rhombohedral AgBi$_2$SbS$_6$ (space group No. 146) | r2SCAN+rVV10 | mean electron mass: 2.10 electron masses
Ba3Al3As5 (space group R-3c) | r2SCAN+rVV10 | mean electron mass: 3.90 electron masses
monoclinic CsNaMgTe$_2$ (space group No. 12) | r2SCAN+rVV10 | mean electron mass: 0.27 electron masses
cubic Ba$_4$GeAs$_4$ (space group No. 218) | r2SCAN+rVV10 | mean electron mass: 2.30 electron masses
NiCo(TeO3)2 (space group C2) | r2SCAN+U | mean electron mass: 1.10 electron masses
triclinic C$_{16}$H$_{24}$Br$_2$O$_8$ (space group No. 2) | r2SCAN+rVV10 | mean electron mass: 7.80 electron masses
trigonal KBiMnBr$_6$ (space group No. 163) | r2SCAN+U+rVV10 | mean electron mass: 2.20 electron masses
trigonal NaRaCuF$_6$ (space group No. 149) | r2SCAN meta-GGA | mean electron mass: 49.00 electron masses
PaPuCl5 (space group P21/m) | r2SCAN+rVV10 | mean electron mass: 25.00 electron masses
monoclinic RbAgZnCl$_4$ (space group No. 11) | r2SCAN+rVV10 | mean electron mass: 0.42 electron masses
LiBS3 (space group Pnma) | r2SCAN meta-GGA | mean electron mass: 0.60 electron masses
In₃UBr₇ (space group P1) | r2SCAN+U | mean electron mass: 22.00 electron masses
monoclinic Li$_2$TiVO$_4$ (space group No. 10) | r2SCAN+U | mean electron mass: 1.60 electron masses
trigonal CaAlNpO$_6$ (space group No. 163) | r2SCAN meta-GGA | mean electron mass: 28.00 electron masses
triclinic RbHg$_2$MnBr$_8$ (space group No. 2) | r2SCAN+U+rVV10 | mean electron mass: 1.60 electron masses
trigonal BaZnOSe (space group No. 156) | r2SCAN meta-GGA | mean electron mass: 0.22 electron masses
triclinic zirconium tetrafluoride (ZrF$_4$) (space group No. 2) | r2SCAN meta-GGA | mean electron mass: 2.00 electron masses
monoclinic Tl$_2$WCl$_2$F$_4$ (space group No. 12) | r2SCAN+U | mean electron mass: 16.00 electron masses
KLaZnS3 (space group Pnma) | r2SCAN meta-GGA | mean electron mass: 1.50 electron masses
ZnO (space group P63mc) | r2SCAN meta-GGA | mean electron mass: 0.20 electron masses [experiment: ZnO (phase not stated): electron mass 0.24 m_e (single crystal, bare mass, above LO phonon frequency, Faraday effect)]
Tl₃Sc₂USe₆ (space group C2/m) | r2SCAN+rVV10 | mean electron mass: 1.30 electron masses
triclinic C$_{13}$H$_8$Br$_2$ClNO (space group No. 2) | r2SCAN+rVV10 | mean electron mass: 9.90 electron masses
tetragonal Sr$_3$AsBrCl$_2$ (space group No. 123) | r2SCAN+rVV10 | mean electron mass: 0.43 electron masses
Rb3Sr2BiO6 (space group C2/m) | r2SCAN meta-GGA | mean electron mass: 0.55 electron masses